(101)-oriented alpha-cristobalite SiO<sub>2</sub> with 4.9 Q3 Si-OH surface sites per nm², band of the bend of OH bonded to Si (mixed with the Si-O stretch of OH bonded to Si; motion of the slab's own bonds; the lower in wavenumber of 2 such; one mode per cell) at the reacting site before the step O-MoCl4* + BEt3 → O-MoEtCl3* + BEt2Cl (earlier: MoCl5 binds at O-H and loses Cl as HCl), 1.6 nm² supercell by DFT (PBEsol) (remark: such values missed their lab check in r2SCAN+rVV10) → harmonic frequency ω 887 1/cm